Calculated properties

Compound; Symmetry; System; Functional; one-dimensional root-mean-square displacement of barium at 298 K from dispersion-corrected r2SCAN [angstrom]
ordered RbBaSb0.5P0.5; Cmm2; element: Ba; r2SCAN+rVV10, harmonic; 0.154